{"formula": "InGaZnO4 quenched into the amorphous state at 270 K ps⁻¹", "case": "O atom (bonded to 2 In and 1 Zn; 2.97 Å from the defect) at an O vacancy (charge +2; the missing O was bonded to 2 In and 2 Zn; nearest metals In at 2.2 Å, In at 2.4 Å, Zn at 2.7 Å, Zn at 2.9 Å and Zn at 3.1 Å)", "xc": "r2SCAN", "remark": "such values missed their lab check; a learned potential made the glass", "quadrupole coupling C_Q of ¹⁷O [MHz]": 4.19, "field-gradient asymmetry η": 0.53}